Computed values

Cs2BaI4 (C2/m) | HSE | calculated E<sub>g</sub>: 4.47 eV
Cr<sub>4</sub>Fe<sub>5</sub> (I4/mmm), vanadium replacing Cr, on 1 of 12 sublattice sites | GGA-PBEsol (remark: doubtful) | net spin magnetisation per cell: 27.26 μB
ZrPt<sub>3</sub>S<sub>2</sub>Se<sub>6</sub> (P3m1), neutral Li<sub>i</sub> defect, 36 atoms per supercell | rev-vdW-DF2 | density of electronic states g(E) within roughly 0.4 eV on either side of the Fermi level: 0.282 states/eV per atom
Ca<sub>4</sub>Au<sub>5</sub>In(110) (P4/mmm), 10.1 Å thick layer | HSE | work function Φ: 3.05 eV
Ag<sub>2</sub>BiO<sub>3</sub> (Pnn2) | OFR2 (remark: doubtful: it includes the strain energy of another functional's geometry) | E<sub>f</sub>: -0.62 eV atom⁻¹
Pt<sub>3</sub>Ag<sub>5</sub> (P4/mmm) | PET-OMAD-S (machine-learned potential) (remark: without LO-TO splitting) | maximum zone-center phonon frequency (no LO-TO splitting): 183 1/cm
Pt2BiSe3 (R-3m) | r²SCAN | density of electronic states g(E) within roughly 0.4 eV on either side of the Fermi level: 0.428 states/eV per atom
Bi<sub>2</sub>OS<sub>2</sub> (Cmc2<sub>1</sub>) | evGW0@PBEsol | strong optical absorption onset E<sub>onset</sub> at 10 μm⁻¹: 2.627 eV | reflectivity at 589 nm: 33.04 % | refractive index at 589 nm: 3.704 | Im(ñ) at 589 nm: 0.004 | refractive index at 193 nm: 1.318 | Im(ñ) at 193 nm: 2.090
Mn<sub>8</sub>N, (111)-cut slab, thickness t ≈ 8 Å | r²SCAN (remark: doubtful: the cell isn't fully relaxed) | net spin moment: 2.97 μB per atom
Bi<sub>4</sub>S<sub>3</sub>Se<sub>3</sub>(110) (Pmc2<sub>1</sub>), 7.8 Å thick layer | LDA | E<sub>vac</sub> − E<sub>VBM</sub>: 5.48 eV
BiSF(11-20) (P6<sub>3</sub>mc), 6.0 Å thick layer | PET-MAD-S 1.6+D3(BJ) (machine-learned potential) | surface energy γ: 0.61 J/m^2
TiWMoAl (F-43m), neutral V<sub>Al</sub> defect, 32-atom simulation cell, with respect to the elemental phases | optB86b-vdW (remark: doubtful: it includes the strain energy of another functional's geometry) | E<sub>form</sub>: 1.84 eV